First-principles data

Y3Cu in P4/mmm, (110) surface, 12.2 Å film by SOGGA (remark: doubtful: it includes the strain energy of another functional's geometry) → E_surf 1.10 J m⁻²
monoclinic SrAgTaS4(001) surface in P21/m, No. 11, 7.7 Å thick film by rev-vdW-DF2 (remark: doubtful: it includes the strain energy of another functional's geometry) → E_surf 0.51 J m⁻²
Ti2NbSn in Cmcm, (001) surface, 9.4 Å film by r²SCAN → E_surf 1.84 J m⁻²
cubic MgAg2Cu(110) surface in Fm-3m, No. 225, 4.4 Å thick film by MACE-MPA-0 (machine-learned potential) → E_surf 0.78 J m⁻²